Q: What does r²SCAN give for the rh-indium sesquioxide(0001) surface (14.8 Å thick)?
A: The EA is 4.62 eV.
In the lab, In2O3 (Ia-3) shows an electron affinity of 4.5 eV.

Q: What does SCAN give for a sheet of bulk Janus 3R-MoSSe (1 ML) (remark: doubtful)?
A: The EA is 4.46 eV.

Q: What does HSE06 give for the polar orthorhombic zirconium oxide(100) surface (10.5 Å thick)?
A: The EA is 3.24 eV.
When ZrO2 (phase not stated) is measured, the electron affinity is 2.07 eV.

Q: What does GGA-PBE give for the Tl2As2TiS6(10-10) surface (space group P-3) (5.7 Å thick)?
A: The EA is 3.92 eV.

Q: What does GGA-PBEsol give for the (11-20) surface of SnSi2Ge3 (space group P3m1) (6.1 Å film, hydrogen-capped)?
A: The EA is 3.29 eV.

Task: estimate the GGA-PBE result for the InCu3O2(100) surface (space group P2) (4.6 Å thick).
Answer: EA 3.52 eV

Task: estimate the GGA-PBE result for the B4 magnesia(11-20) surface (9.9 Å thick).
Answer: EA 2.56 eV
Experiment gives MgO (Fm-3m) an electron affinity of 1 eV.

Q: What does GGA-PBEsol give for the (100) surface of PbSnOF2 (space group Pmmn) (11.9 Å film)?
A: The EA is 3.43 eV.

Task: estimate the GGA-PBE result for the (11-20) surface of InAlSb2 (space group R3m) (6.7 Å film).
Answer: EA 4.66 eV

Q: What does PBE+D3 give for the ordered Ge0.5Si0.5O2(110) surface (space group C2221) (5.1 Å thick)?
A: The EA is 4.25 eV.

Task: estimate the PBE0@PBE result for a (11-20) film of KO3Br (about 12 Å thick, with Se for the outermost O).
Answer: EA 2.77 eV

Q: What does HSE06@PBE give for the 2H-silicon carbide(10-10) surface (space group P63mc) (8.0 Å thick hydrogen-passivated film)?
A: The EA is 1.62 eV.

Q: What does GGA-PBEsol give for the zinc-blende cadmium(II) sulfide(110) surface (10.3 Å thick)?
A: The EA is 4.43 eV.
When CdS (P63mc) is measured, the electron affinity is 4.5 eV (n-type).

Q: What does HSE06 give for a sheet of As2Se3 (space group C2/m) (1 layer)?
A: The EA is 4.29 eV.

Task: estimate the PBEsol+D3(BJ) result for the (10-10) surface plane of AlN (aluminum nitride) (10.8 Å thick).
Answer: EA 3.04 eV
Experiment gives AlN (P63mc) an electron affinity of 1.9 eV.

Task: estimate the PBE+D3(BJ) result for a sheet of Bi2Te2S (space group R3m) (2 layers) (remark: doubtful).
Answer: EA 4.11 eV